PET-OMat-S (machine-learned potential) run on Cu1 Li1 Na2 S2 (#187) finished: formation energy = -0.91 eV per atom
r2SCAN+rVV10 run on MgLaLuS4 (I4mm) finished: electron effective mass = 0.52 electron masses
DFT-PBEsol run on Nb1 Te4 W1, two-dimensional (2D) nanosheet, +1% equibiaxial in-plane strain finished: density of states within about 0.2 eV of the Fermi level = 0.351 states/eV per atom, energy relative to the unstrained cell = 2.361 meV/atom, mean in-plane stress, positive in tension = 1.143 N/m
MACE-MPA-0 (machine-learned potential) run on Cd1 Mg1 O4 Sn2 (#6) finished: shear modulus (Hill average) = 15.60 GPa, Young's modulus (Hill average) = 42.28 GPa, Poisson's ratio (Hill average) = 0.355, longitudinal speed of sound in a polycrystal = 3.548 km/s, transverse speed of sound in a polycrystal = 1.680 km/s, elastic Debye temperature = 221.2 K